First-principles data

Crystal & System & Method & Remark & Result \\
\hline
the reaction MoH2Cp2* → MoH2(cyclo[CCHCHCHCH])(Cp)* + H* on Mo(321) precovered with 1.8 (Cp) per nm² & 1.67 nm² cell & harmonic transition-state theory on RPBE//rev-vdW-DF2 & an adsorbate's ring lies on the surface, and has nearly left its metal; an adsorbed state may be short-lived; it may split as it lands; may be too fast, as any rise to the separated fragments isn't counted & log10 of the forward rate constant in s⁻¹ (200 °C) 4.6; log10 of the forward rate constant in s⁻¹ (300 °C) 5.9; log10 of the forward rate constant in s⁻¹ (400 °C) 6.8 \\
the reaction HfH(NH2)CpCl2* → HfHCpCl2* + NH2* on Hf/N-terminated HfN(100) & - & harmonic transition-state theory on RPBE//rev-vdW-DF2 & - & log10 of the forward rate constant in s⁻¹ (200 °C) 3.6; log10 of the forward rate constant in s⁻¹ (300 °C) 5.1; log10 of the forward rate constant in s⁻¹ (400 °C) 6.2; log10 of the backward rate constant in s⁻¹ (300 °C, per site at unit coverages) 8.8 \\
oxygen-assisted abstraction Rh(CH$_{2}$CHCH$_{2}$)$_{3}$* + O* → Rh(CH$_{2}$CHCH$_{2}$)$_{2}$(CH$_{2}$CHCH)* + OH* on Rh(111) precovered with 10.2 O per nm² & cell cross-section 1.57 nm^2 & harmonic transition-state theory on optB88-vdW//rev-vdW-DF2 & the same calculation in rev-vdW-DF2 missed its lab check on clean surfaces' barriers; an adsorbed state may be short-lived; may be too fast, as any rise to the separated fragments isn't counted & log10 of the forward rate constant in s⁻¹ (200 °C, per site at unit coverages) -4.2; log10 of the forward rate constant in s⁻¹ (300 °C, per site at unit coverages) -1.1; log10 of the forward rate constant in s⁻¹ (400 °C, per site at unit coverages) 1.0 \\
decomposition of adsorbed Ir(CH$_{2}$CHCH$_{2}$)$_{3}$ to adsorbed Ir(CH$_{2}$CHCH$_{2}$)$_{2}$ and adsorbed CH$_{2}$CHCH$_{2}$ on Ir(111) with 5.0 preadsorbed O atoms per nm² & cell cross-section 1.61 nm^2 & harmonic transition-state theory on optB88-vdW//rev-vdW-DF2 & the same calculation in rev-vdW-DF2 missed its lab check on clean surfaces' barriers; DFT didn't follow the whole path; may be too fast, as any rise to the separated fragments isn't counted & log10 of the forward rate constant in s⁻¹ (200 °C) 10.3; log10 of the forward rate constant in s⁻¹ (300 °C) 10.7; log10 of the forward rate constant in s⁻¹ (400 °C) 11.1 \\
reaction H2* → 2 H* on Ru/Si-terminated CsCl-type RuSi(110) precovered with 6.2 P per nm² & cell cross-section 0.97 nm^2 & harmonic transition-state theory on RPBE//rev-vdW-DF2 & - & log10 of the forward rate constant in s⁻¹ (200 °C) 2.1; log10 of the forward rate constant in s⁻¹ (300 °C) 3.6; log10 of the forward rate constant in s⁻¹ (400 °C) 4.7; log10 of the backward rate constant in s⁻¹ (300 °C, per site at unit coverages) 7.2; log10 of the reaction probability per collision from the gas (300 °C) -9.1 \\
dissociation of adsorbed Si$_{3}$H$_{8}$ into adsorbed SiH$_{3}$SiH$_{2}$SiH$_{2}$ and H on the Br-covered, Si-terminated Mo$_{3}$Si(110) surface (7.4 Br nm⁻²) & cell cross-section 1.35 nm^2 & harmonic transition-state theory on rev-vdW-DF2 & this method missed its lab check on clean surfaces' barriers; it may split as it lands; the layer rearranges into a higher form than its reference, and a lower one may exist; only an estimate, as no saddle converged & log10 of the forward rate constant in s⁻¹ (200 °C) 0.1; log10 of the forward rate constant in s⁻¹ (300 °C) 1.9; log10 of the forward rate constant in s⁻¹ (400 °C) 3.2 \\
Si$_{3}$H$_{8}$* scission to SiH$_{3}$SiH$_{2}$SiH$_{2}$* + H* on Si-terminated CoSi$_{2}$ (111) precovered by 3.4 C5H4Et (EtCp) nm⁻² & cell cross-section 1.49 nm^2 & harmonic transition-state theory on rev-vdW-DF2 & this method missed its lab check on clean surfaces' barriers; the layer has a lower arrangement that the search missed; the barrier may be too high, as the path starts above the reactants' lowest state & log10 of the forward rate constant in s⁻¹ (200 °C) -9.2; log10 of the forward rate constant in s⁻¹ (300 °C) -5.7; log10 of the forward rate constant in s⁻¹ (400 °C) -3.3; log10 of the reaction probability per collision from the gas (300 °C, if the layer doesn't block it) -18.7 \\
the reaction Ti(N(CH3)2)4* → Ti(CH3NCH2)(N(CH3)2)3* + H* on Si/Ti-terminated C54-TiSi2(131) (axes a < b < c) & - & harmonic transition-state theory on RPBE//rev-vdW-DF2 & the reactant is unbound in this method, so this means little & log10 of the forward rate constant in s⁻¹ (200 °C) 3.4; log10 of the forward rate constant in s⁻¹ (300 °C) 5.1; log10 of the forward rate constant in s⁻¹ (400 °C) 6.3 \\
the reaction AlCpI* → AlI* + (Cp)* on Al/Cu-terminated η2-CuAl(001) (axes b < c < a) & - & harmonic transition-state theory on RPBE//rev-vdW-DF2 & an adsorbate has partly split; the saddle has no imaginary mode on a rigid slab & log10 of the forward rate constant in s⁻¹ (200 °C) 4.3; log10 of the forward rate constant in s⁻¹ (300 °C) 5.4; log10 of the forward rate constant in s⁻¹ (400 °C) 6.1 \\
surface reaction HCHO* → HCO* + H* over Ru(0001) at a chd coverage of 1.9 per nm² & 1.59 nm² cell, chd: 1,3-cyclohexadiene & harmonic transition-state theory on r2SCAN+rVV10//rev-vdW-DF2 & the same calculation in rev-vdW-DF2 missed its lab check on clean surfaces' barriers & log10 of the forward rate constant in s⁻¹ (200 °C) 13.0; log10 of the forward rate constant in s⁻¹ (300 °C) 13.1; log10 of the forward rate constant in s⁻¹ (400 °C) 13.1 \\
reaction Al(CH3CH(CH2)CH3)(Cp)* → Al(CH3CH(CH2)CH3)* + (Cp)* on Al/Cu-terminated θ-CuAl2(101) & - & harmonic transition-state theory on rev-vdW-DF2 & this method missed its lab check on barriers & log10 of the forward rate constant in s⁻¹ (200 °C) 10.1; log10 of the forward rate constant in s⁻¹ (300 °C) 10.6; log10 of the forward rate constant in s⁻¹ (400 °C) 10.9; log10 of the backward rate constant in s⁻¹ (300 °C, per site at unit coverages) 9.3 \\
surface dissociation of Al(C$_{2}$H$_{5}$)(dmap)* into Al(C$_{2}$H$_{5}$)* and dmap* on Al-terminated NiAl(100) & dmap: 1-dimethylamino-2-propoxide & harmonic transition-state theory on RPBE//rev-vdW-DF2 & - & log10 of the forward rate constant in s⁻¹ (200 °C) 9.9; log10 of the forward rate constant in s⁻¹ (300 °C) 10.4; log10 of the forward rate constant in s⁻¹ (400 °C) 10.8; log10 of the backward rate constant in s⁻¹ (300 °C, per site at unit coverages) 4.5 \\
SiBr$_{2}$Cl$_{2}$* → SiBr$_{2}$Cl* + Cl* step on ZrSi$_{2}$(021) with Si termination and axes c < a < b & - & harmonic transition-state theory on optB88-vdW//rev-vdW-DF2 & the same calculation in rev-vdW-DF2 missed its lab check on barriers; DFT didn't follow the whole path & log10 of the forward rate constant in s⁻¹ (200 °C) 10.1; log10 of the forward rate constant in s⁻¹ (300 °C) 10.5; log10 of the forward rate constant in s⁻¹ (400 °C) 10.8; log10 of the backward rate constant in s⁻¹ (300 °C, per site at unit coverages) -3.8; log10 of the reaction probability per collision from the gas (300 °C) -1.8 \\
CH$_{2}$CO* fragmentation step giving CH$_{2}$* + CO* on a RuAl(110) slab with an Al/Ru mixed termination & - & harmonic transition-state theory on rev-vdW-DF2 & this method missed its lab check on barriers; the saddle is mainly another motion than the bond's breaking & log10 of the forward rate constant in s⁻¹ (200 °C) 6.6; log10 of the forward rate constant in s⁻¹ (300 °C) 7.8; log10 of the forward rate constant in s⁻¹ (400 °C) 8.6; log10 of the backward rate constant in s⁻¹ (300 °C, per site at unit coverages) 0.5; log10 of the reaction probability per collision from the gas (300 °C) 0.0 \\
reaction Ni(iPr-amd)2* → Ni(iPr-amd)* + iPr-amd* on Ni/Si-terminated NiSi(111) & iPr-amd: N,N'-diisopropylacetamidinate & harmonic transition-state theory on RPBE//rev-vdW-DF2 & the surface itself rearranges; no saddle was found on the path & log10 of the forward rate constant in s⁻¹ (200 °C) 5.9; log10 of the forward rate constant in s⁻¹ (300 °C) 7.3; log10 of the forward rate constant in s⁻¹ (400 °C) 8.2; log10 of the backward rate constant in s⁻¹ (300 °C, per site at unit coverages) -19.8; log10 of the reaction probability per collision from the gas (300 °C) -14.0 \\
reaction Mo(PF3)6* → Mo(PF3)5* + PF3* on Si-terminated tetragonal MoSi2(112) precovered with 1.8 PF3 per nm² & cell cross-section 1.65 nm^2 & harmonic transition-state theory on r2SCAN+rVV10//rev-vdW-DF2 & the same calculation in rev-vdW-DF2 missed its lab check on clean surfaces' barriers; the layer rearranges into a lower form than its reference; counts from the reactant's rearranged layer; may be too fast, as any rise to the separated fragments isn't counted & log10 of the forward rate constant in s⁻¹ (200 °C) -0.7; log10 of the forward rate constant in s⁻¹ (300 °C) 1.7; log10 of the forward rate constant in s⁻¹ (400 °C) 3.4 \\
reaction C2H4* → 2 CH2* on Al-terminated D023-ZrAl3(110) & - & harmonic transition-state theory on r2SCAN+rVV10//rev-vdW-DF2 & the same calculation in rev-vdW-DF2 missed its lab check on barriers & log10 of the forward rate constant in s⁻¹ (200 °C) -4.1; log10 of the forward rate constant in s⁻¹ (300 °C) -1.0; log10 of the forward rate constant in s⁻¹ (400 °C) 1.2; log10 of the backward rate constant in s⁻¹ (300 °C, per site at unit coverages) -7.7; log10 of the reaction probability per collision from the gas (300 °C) -8.5 \\
the reaction SiH2(CH3)2* → SiH(CH3)2* + H* on Ni(111) & - & harmonic transition-state theory on r2SCAN+rVV10//rev-vdW-DF2 & the same calculation in rev-vdW-DF2 missed its lab check on barriers; it probably has a faster way to split; no saddle was found on the path & log10 of the forward rate constant in s⁻¹ (200 °C) 13.0; log10 of the forward rate constant in s⁻¹ (300 °C) 13.1; log10 of the forward rate constant in s⁻¹ (400 °C) 13.1; log10 of the backward rate constant in s⁻¹ (300 °C, per site at unit coverages) -2.4; log10 of the reaction probability per collision from the gas (300 °C) 0.0 \\
surface reaction W(cyclo[CCHCHCHCHCH])(C$_{6}$H$_{6}$)_ads → W(C$_{6}$H$_{6}$)_ads + cyclo[CCHCHCHCHCH]_ads on W(110) & - & harmonic transition-state theory on r2SCAN+rVV10//rev-vdW-DF2 & the same calculation in rev-vdW-DF2 missed its lab check on barriers; an adsorbate's ring lies on the surface, and has nearly left its metal & log10 of the forward rate constant in s⁻¹ (200 °C) 0.7; log10 of the forward rate constant in s⁻¹ (300 °C) 3.0; log10 of the forward rate constant in s⁻¹ (400 °C) 4.6; log10 of the backward rate constant in s⁻¹ (300 °C, per site at unit coverages) 4.4 \\
reaction Ta((CH3)3CN)(N(CH3)2)3(NH2)* → Ta((CH3)3CN)(N(CH3)2)3* + NH2* on N-terminated ε-TaN(10-11) & - & harmonic transition-state theory on rev-vdW-DF2 & this method missed its lab check on barriers & log10 of the forward rate constant in s⁻¹ (200 °C) 9.2; log10 of the forward rate constant in s⁻¹ (300 °C) 9.6; log10 of the forward rate constant in s⁻¹ (400 °C) 9.9; log10 of the backward rate constant in s⁻¹ (300 °C, per site at unit coverages) 0.5 \\
acac-release step SiHOC(CH$_{3}$)(CHC(CH$_{3}$)(O))* ⟶ acac* + SiH* at the Pt(111) surface & acac: acetylacetonate & harmonic transition-state theory on RPBE//rev-vdW-DF2 & - & log10 of the forward rate constant in s⁻¹ (200 °C) 6.5; log10 of the forward rate constant in s⁻¹ (300 °C) 7.8; log10 of the forward rate constant in s⁻¹ (400 °C) 8.7; log10 of the backward rate constant in s⁻¹ (300 °C, per site at unit coverages) 13.1 \\
the reaction Al(N(CH3)2)2(Me-amd)* → Al(N(CH3)2)2* + Me-amd* on Al-terminated Ni2Al3(10-11) & Me-amd: N,N'-dimethylacetamidinate & harmonic transition-state theory on RPBE//rev-vdW-DF2 & the barrier may be far too high, as the path may not begin at the reactant's lowest pose; no saddle, as the path falls straight to the products & log10 of the forward rate constant in s⁻¹ (200 °C) 13.0; log10 of the forward rate constant in s⁻¹ (300 °C) 13.1; log10 of the forward rate constant in s⁻¹ (400 °C) 13.1; log10 of the backward rate constant in s⁻¹ (300 °C, per site at unit coverages) 3.8; log10 of the reaction probability per collision from the gas (300 °C) -3.7 \\
elementary step AlI$_{3}$* → AlI$_{2}$* + I* on Al$_{3}$Sc(111) (Al/Sc termination) precovered with 3.0 cyclopentadienyl (Cp) per nm² & cell cross-section 2.03 nm^2 & harmonic transition-state theory on r2SCAN+rVV10//rev-vdW-DF2 & the same calculation in rev-vdW-DF2 missed its lab check on clean surfaces' barriers; an adsorbed state may be short-lived; may include a further rebuilding of the surface; may be too fast, as any rise to the separated fragments isn't counted & log10 of the forward rate constant in s⁻¹ (200 °C) 6.6; log10 of the forward rate constant in s⁻¹ (300 °C) 7.6; log10 of the forward rate constant in s⁻¹ (400 °C) 8.4 \\
Rh(CH$_{2}$CHCH$_{2}$)(CO)* ⟶ Rh(CO)* + CH$_{2}$CHCH$_{2}$* on Al/Rh-terminated RhAl(110) with an AlCl areal density of 4.9 per nm² & cell cross-section 1.01 nm^2 & harmonic transition-state theory on rev-vdW-DF2 & this method missed its lab check on clean surfaces' barriers; an adsorbed state may be short-lived & log10 of the forward rate constant in s⁻¹ (200 °C) 7.6; log10 of the forward rate constant in s⁻¹ (300 °C) 8.6; log10 of the forward rate constant in s⁻¹ (400 °C) 9.3 \\
CH$_{3}$C(CH$_{2}$)CH$_{3}$(a) → CH$_{3}$C(CH)CH$_{3}$(a) + H(a) on the Si-terminated (110) face of Mo$_{5}$Si$_{3}$ & - & harmonic transition-state theory on rev-vdW-DF2 & this method missed its lab check on barriers & log10 of the forward rate constant in s⁻¹ (200 °C) 6.0; log10 of the forward rate constant in s⁻¹ (300 °C) 7.2; log10 of the forward rate constant in s⁻¹ (400 °C) 8.1; log10 of the backward rate constant in s⁻¹ (300 °C, per site at unit coverages) 8.0; log10 of the reaction probability per collision from the gas (300 °C) -0.1 \\
dissociation of adsorbed SiH$_{2}$I$_{2}$ into adsorbed SiHI$_{2}$ and H on the Cl-covered, Si-terminated NbSi$_{2}$(10-12) surface (9.1 Cl nm⁻²) & cell cross-section 1.53 nm^2 & harmonic transition-state theory on rev-vdW-DF2 & this method missed its lab check on clean surfaces' barriers; the surface itself rearranges; the layer rearranges into a lower form than its reference; it may split as it lands; the layer has a lower arrangement that the search missed; counts from the reactant's rearranged layer; the top may be too high, as its layer is in a higher form than the reactant's; the search may have missed a lower arrangement of the layer; may include a further rebuilding of the surface & log10 of the forward rate constant in s⁻¹ (200 °C) -5.8; log10 of the forward rate constant in s⁻¹ (300 °C) -2.5; log10 of the forward rate constant in s⁻¹ (400 °C) -0.1 \\
the reaction CH3CH(CH2)CH3* → CH3C(CH2)CH3* + H* on Al-terminated Al3Ta(110) precovered with 17.2 Al per nm² & 1.4 nm² cell & harmonic transition-state theory on rev-vdW-DF2 & this method missed its lab check on clean surfaces' barriers; the surface itself rearranges & log10 of the forward rate constant in s⁻¹ (200 °C) 3.4; log10 of the forward rate constant in s⁻¹ (300 °C) 5.2; log10 of the forward rate constant in s⁻¹ (400 °C) 6.4 \\